crystal, case, method, remark, net Ir gain per ALD cycle at a substrate temperature of 100 °C [atoms/nm²]
"thermal ALD of Ir on Ir(111) from Ir(CH2CHCH2)3, then CH3OH", "doses: 10 Pa for 2 s then 100 Pa for 10 s, with 5 s purges", a mean-field microkinetic model on optB88-vdW//rev-vdW-DF2 (worse than guessing on published processes), "this model missed its lab check; the precursor already loosens a ligand as it lands; the model has no sink for the precursor's carbon, so any that stays limits growth; no growth of Ir, with solid C favoured; that may be false, as this functional puts deposition too far uphill; not yet steady", 0.00